DFT results

Compound & Space group & System & Functional & Result \\
\hline
Ti₂GaP & No. 63 & on the lattice of Zr2GaP & DFT (r2SCAN) & minimum optical phonon frequency ω_min at the Γ point (imaginary modes negative) 77.40 cm^-1 \\
V₃W₅ & No. 229 & -1.5% biaxial strain in the (110) plane & DFT-PBEsol & average DOS within approximately ±0.2 eV of the Fermi level 0.522 states/eV per atom; E(ε) − E(0) 9.549 meV atom⁻¹; mean biaxial stress (tension positive) -6.925 GPa \\